First-principles data

crystal	case	method	remark	isotropic ¹¹⁹Sn hyperfine coupling a [MHz]	axial ¹¹⁹Sn hyperfine coupling b (A∥ = a + 2b) [MHz]
rutile stannic oxide	substitutional Ca impurity at the Sn site, charge 0, spin 1, about C2v symmetry, nucleus: Sn with 6 O at 1.96 to 2.14 Å, 2.14 Å from the atom with the most spin, mean of 2 alike	DD-PBE0 on HSE06 geometries	the isotropic part lacks core polarization	57.3	2.82